Calculated properties

[r²SCAN, harmonic] AcAlO3 (Pm-3m): r²SCAN maximum phonon frequency ω_max = 727 1/cm, r2SCAN minimum phonon frequency ω_min over cell-doubling modes (< 0 if imaginary) = 84 1/cm, upper edge divided by lower edge of the lowest-frequency gap in the r2SCAN phonon spectrum (set to 1 without a gap) = 1, r2SCAN ω_tilt of the octahedra (imaginary shown as negative) = 143 1/cm